Calculated properties

crystal & symmetry & case & functional & result \\
\hline
BaNdO(BO3) & Amm2 & - & DFT-r2SCAN & static dielectric constant ε0 19.0 \\
BaZn2N2 & P-3m1 & temperature: 300, grain: 50 & Boltzmann equation in PET-MAD (on a structure that the potential relaxed and DFT didn't) & Tr(κL)/3 at 300 K (BTE, ML interatomic potential) 3.70 W m⁻¹ K⁻¹; lattice contribution to the thermal conductivity at 300 K, maximum over all directions (Boltzmann transport, machine-learnt potential) 3.80 W m⁻¹ K⁻¹; κL along the lowest-κ direction at 300 K (MLIP, BTE) 3.60 W m⁻¹ K⁻¹; max/min LTC anisotropy at 300 K (MLIP-BTE) 1.04; average lattice thermal conductivity without isotope scattering at 300 K from the Boltzmann transport equation with a machine-learned interatomic potential 3.70 W m⁻¹ K⁻¹; avg. phonon linewidth/frequency (300 K, BTE, ML potential) 5.0 % \\
MgGeI4 & P2/m & - & r²SCAN+rVV10, averaged at 300 K & mean hole effective mass mh* 1.03 m0 \\
RhTe2 & Pnnm & - & r²SCAN+rVV10 & magnetization M 0.00 Bohr magnetons per atom \\
Zn4BAsO4 & I-4 & - & DD-r²SCANH with spin-orbit coupling & smallest vertical gap relative to the band gap Eg, both from DD-r2SCANH 0.25 eV \\
P8S3 & R3 & - & r²SCAN+rVV10 & density ρ 2.06 g/cm3; E_compound − E_competing phases 56 meV atom⁻¹; cohesive energy Ec 3.46 eV atom⁻¹ \\
Rb2SeI2Cl4 & I4/m & - & r²SCAN+rVV10 & E_f -1.18 eV atom⁻¹ \\
NaBe4TaO7 & F-43m & - & DFT-HSE06 & calculated min. direct gap 5.81 eV \\
Cs2Nb3Sn5Br & R-3m & - & DFT-r2SCAN & signed spin polarisation of the current (majority +, minority −) 0.0 %; smallest principal value of the plasma frequency tensor 0.12 eV; ħω_p (largest principal component) 3.99 eV; bulk resistivity times mean free path, ρ0λ 29.9 10⁻¹⁶ Ω m²; ρλ along the best axis 19.9 10⁻¹⁶ Ω m²; root-mean-square Fermi speed ⟨v_F²⟩^(1/2) 6.22 10⁵ m/s \\
Sn(SeO3)2 & P-3 & - & DFT-r2SCAN & E_f -1.09 eV atom⁻¹ \\
Ca2ZrTiO6 & R3 & - & DFT-r2SCAN & E_f -3.49 eV atom⁻¹ \\
LuMgSn & I4/mmm & - & r²SCAN+rVV10 & E_f -0.58 eV atom⁻¹ \\
Ho2CuSb4 & P42/nmc & - & r²SCAN+rVV10 & cell volume per atom 24.6 Å³/atom \\
BePdS2 & P42/mmc & temperature: 300, bands: hse06, carriers: holes, doping: 19 & AMSET (r²SCAN's bands fitted to HSE06's, with spin-orbit coupling) & polar optical phonon (POP) fraction of intrinsic hole scattering at 300 K 98 %; μh (p = 10¹⁹ cm⁻³, 300 K, AMSET) 64 cm² V⁻¹ s⁻¹; electrical conductivity σ computed with AMSET for 10¹⁹ cm⁻³ hole doping at 300 K 102 S/cm; thermoelectric power from AMSET for 10¹⁹ holes/cm³ at 300 K 309 μV K⁻¹ \\
UHf3C4 & I4/mmm & - & DFT-PBEsol & electrical resistivity at 300 K 15.7 μΩ·cm \\
L10 PdZn & - & - & DFT-r2SCAN & ρph(300 K) along the best-conducting direction (r2SCAN) 2.70 μΩ·cm; ratio of the largest to the smallest principal resistivity calculated with r2SCAN 1.85; ρph(77 K) from Ziman's resistivity formula 0.71 μΩ·cm; r2SCAN relative temperature coefficient of the electron-phonon resistivity, d(ln ρ)/dT, at 300 K 0.35 % per K; electron transport lifetime τtr at 300 K (Drude model, r2SCAN) 22.8 fs; intraband plasma energy at the r2SCAN level 7.43 eV \\
KSrPd3Au & R3m & - & DFT-r2SCAN & E_f -0.49 eV atom⁻¹ \\
PtGeSe & Pca21 & temperature: 300 & Boltzmann equation in PET-MAD (on a structure that the potential relaxed and DFT didn't) & Tr(κL)/3 at 300 K (BTE, ML interatomic potential) 15.70 W m⁻¹ K⁻¹; lattice contribution to the thermal conductivity at 300 K, maximum over all directions (Boltzmann transport, machine-learnt potential) 17.00 W m⁻¹ K⁻¹; κL along the lowest-κ direction at 300 K (MLIP, BTE) 13.8 W m⁻¹ K⁻¹; max/min LTC anisotropy at 300 K (MLIP-BTE) 1.23; average lattice thermal conductivity without isotope scattering at 300 K from the Boltzmann transport equation with a machine-learned interatomic potential 16.20 W m⁻¹ K⁻¹; avg. phonon linewidth/frequency (300 K, BTE, ML potential) 0.3 % \\
SrCdSbP & P4/nmm & - & r²SCAN+rVV10 & cell volume per atom 26.0 Å³/atom \\
ZnBr2 & P3121 & - & DFT-r2SCAN & magnetization M 0.00 Bohr magnetons per atom \\
ScMgCu4 & F-43m & - & PBEsol, harmonic & lowest Γ-point optical phonon frequency (PBEsol, negative if imaginary) 117 cm-1; GGA-PBEsol frequency of the top Gamma-point phonon excluding the LO shift 309 cm-1; lowest cell-doubling zone-boundary phonon frequency from PBEsol (imaginary frequencies given as negative) 85 cm-1; most negative phonon frequency (PBEsol, 0 if no imaginary modes) 0 cm-1; highest phonon frequency calculated with PBEsol 309 cm-1; ⟨ωph⟩ from PBEsol 177 cm-1 \\
BaInGeH & P3m1 & - & an independent-particle absorption spectrum (r²SCAN+rVV10, shifted to HSE06's gap) & optical anisotropy Δn (589 nm) 0.822; real refractive index (589 nm) 4.43; calculated offset of the absorption edge above Eg 0.03 eV \\
ternary skutterudite Rh2Ge3S3 & - & - & DFT-r2SCAN & calculated Kane energy parameter of the lowest vertical band-to-band transition 1.14 eV \\
YMgPd & P-62m & - & DFT-r2SCAN & E_f -0.69 eV atom⁻¹ \\
HfAl6 & Cmmm & - & DFT-r2SCAN & r2SCAN resistivity of a square wire of width 8 nm at 300 K 21.6 μΩ·cm \\
Sc3SnB & Pm-3m & - & DFT-r2SCAN & r2SCAN resistivity of a square wire of width 8 nm at 300 K 134.7 μΩ·cm \\
SrMg2Sn2 & P4/nmm & wavelength: 633, thickness: 10 & r²SCAN+rVV10 & minimum ħω_p over polarizations 0.70 eV; principal plasma energy ratio ħω_p,mid/ħω_p,max 1; power reflection coefficient at 633 nm 42 %; −ε′/ε″ (633 nm) 0.00; CIE 1976 lightness (L*) 75; red–green coordinate a* -2 \\
Li3Ru2CuSi2 & R-3m & - & DFT-PBEsol & magnetization M 0.00 Bohr magnetons per atom \\
TiNbC2 & R-3m & - & DFT-PBEsol & density ρ 6.53 g/cm3; D(EF) 0.31 per eV per atom \\
Be8P2Se5 & P42/nmc & - & r²SCAN+rVV10 & E_f -0.73 eV atom⁻¹ \\
Li6O(PO4)Br & F-43m & - & DFT-r2SCAN & cell volume per atom 10.9 Å³/atom \\
MgGeF6 & R-3 & - & r²SCAN, of the electrons alone, at long wavelengths & refraction index 1.414; linear birefringence 0.003 \\